Calculated properties

| crystal | method | remark | pKa at 25 °C |
|---|---|---|---|
| conversion of aqueous [BiCl(H2O)7]²⁺ to [BiCl(OH)(H2O)4]⁺ and H⁺ accompanied by loss of 2 H2O molecules | r2SCAN-D4/SMD//B3LYP-D4 with 12 explicit outer waters | the same calculation in ωB97M-V/SMD missed its lab check; the method's mean absolute error on like measurements is 2.6 log units | 0.3 |